When Ti substituting for Cu in Cu3N (Pm-3m) (1 in 24) is calculated with PBEsol (remark: doubtful: the cell isn't fully relaxed), the substitution energy is -0.3 eV.
When Pb substituting for Sn in Ga2SnBi2 (I4/mmm) (1 in 5) is calculated with SOGGA11, the density of states within about 0.4 eV of the Fermi level is 0.523 states/eV per atom.
We ran r2SCAN on RuCuO4 (Pnc2) and found that its lattice constant a is 4.868 Å, its lattice constant b is 4.396 Å and its lattice constant c is 5.641 Å.
We ran rVV10 on a neutral sulfur monovacancy (site 3 of 4) in WNbTa₂S₈ (P6̄m2) (36-atom simulation cell, with respect to the elemental phases) and found that its formation energy is 2.9 eV.
When tantalum on the molybdenum site in a sheet of MoTe₂ (molybdenum ditelluride) (1/12 substitution) is calculated with r2SCAN, the work function is 5.1 eV.
When Ag substituting for Tl in Li2Tl (Cmcm) (1 in 12) is calculated with r2SCAN, the lattice constant a is 4.674 Å, the lattice constant b is 10.14 Å, the lattice constant c is 4.740 Å, the mean distance from the doped site to its 14 nearest neighbours is 3.071 Å and the change in volume per atom is -1.146 %.
We ran PBEsol on oxygen on the nitrogen site (site 4 of 6) in Al₃Ga₂ScN₆ (P3m1) (1/18 substitution) and found that its net spin moment of the cell is 0.920 μB and its largest spin moment on one atom is 0.090 μB.
We ran HISS on the (110) face of ordered PbS₀.₂Se₀.₄Te₀.₄ (I4mm) (film thickness 8.8 Å) and found that its ionization potential is 5.1 eV.